{"compound": "Y2Fe2CSi2", "space_group": "C2/m", "system": "V_Y^{×} defect, 28-site supercell", "method": "DFT (r2SCAN)", "density of states within about 0.4 eV of the Fermi level [states/eV per atom]": 0.459}
{"compound": "Si5C", "space_group": "P-3m1", "method": "SG4", "density of states within about 0.4 eV of the Fermi level [states/eV per atom]": 0.169}
{"compound": "Hf2Se3Te", "space_group": "C2/m", "system": "V_Se^{×} defect (site 2 of 3), 24-site supercell", "method": "r²SCAN+D3(BJ)", "density of states within about 0.4 eV of the Fermi level [states/eV per atom]": 0.298}
{"compound": "Ti2NbWCu2", "space_group": "P4mm", "method": "DFT (r2SCAN)", "density of states within about 0.4 eV of the Fermi level [states/eV per atom]": 0.727, "shear modulus (Hill average) [GPa]": 53.64, "Young's modulus (Hill average) [GPa]": 145.5, "energy of mixing from TiWCu and TiNbCu in the P4/nmm structure [meV/atom]": 6.589, "Poisson's ratio (Hill average)": 0.356, "longitudinal speed of sound in a polycrystal [km/s]": 5.107}
{"compound": "Ag2CuSiS4", "space_group": "I-4", "system": "V_Ag^{×} defect (site 1 of 2), 32-site supercell", "method": "r²SCAN+rVV10", "remark": "doubtful: the average over energy may be far from the value at the Fermi level itself, and can even change the other way", "density of states within about 0.4 eV of the Fermi level [states/eV per atom]": 0.612}
{"compound": "Ta3Nb3Pt2", "space_group": "R32", "method": "DFT (r2SCAN)", "density of states within about 0.4 eV of the Fermi level [states/eV per atom]": 0.971}
{"compound": "CaNiSb2", "space_group": "P4/nmm", "system": "Sb_Ni^{×} defect, 32-site supercell", "method": "DFT (PBEsol)", "density of states within about 0.4 eV of the Fermi level [states/eV per atom]": 0.513}
{"compound": "Cu5Si2S7", "space_group": "P1", "method": "vdW-DF2", "density of states within about 0.4 eV of the Fermi level [states/eV per atom]": 0.425}
{"compound": "Mo3Al2C", "space_group": "P4_132", "system": "Cd_Al defect, sublattice concentration 1/8", "method": "DFT (PBEsol)", "density of states within about 0.4 eV of the Fermi level [states/eV per atom]": 0.633}
{"compound": "Sc4Ir3Ni", "space_group": "I4/mmm", "system": "Ru substituting for Ir (site 1 of 2), 1 in 12", "method": "hybrid DFT (HSE06)", "density of states within about 0.4 eV of the Fermi level [states/eV per atom]": 0.301}
{"compound": "keithconnite (Pd20Te7)", "system": "Zn_Pd defect (site 3 of 4), sublattice concentration 1/20", "method": "DFT (PBEsol)", "density of states within about 0.4 eV of the Fermi level [states/eV per atom]": 0.425}
{"compound": "Sc2PdCu2", "space_group": "P4/mbm", "method": "AM05", "density of states within about 0.4 eV of the Fermi level [states/eV per atom]": 0.780}
{"compound": "Sc3Co2In4", "space_group": "P-6", "method": "HISS", "density of states within about 0.4 eV of the Fermi level [states/eV per atom]": 0.242, "spin polarisation near the Fermi level [%]": 13.82, "largest spin moment on one atom [μB]": 1.401}
{"compound": "LaPt4Ag", "space_group": "F-43m", "method": "BEEF-vdW", "density of states within about 0.4 eV of the Fermi level [states/eV per atom]": 0.586}
{"compound": "TiNiSi-type LaPdSn", "system": "Zr_La defect, sublattice concentration 1/8", "method": "HISS", "density of states within about 0.4 eV of the Fermi level [states/eV per atom]": 0.478}
{"compound": "CaPt7Sb2P2", "space_group": "I4/mmm", "system": "Sb_Pt^{×} defect (6-fold site), 24-site supercell", "method": "HSE03", "remark": "doubtful: the average over energy may be far from the value at the Fermi level itself, and can even change the other way", "density of states within about 0.4 eV of the Fermi level [states/eV per atom]": 0.318}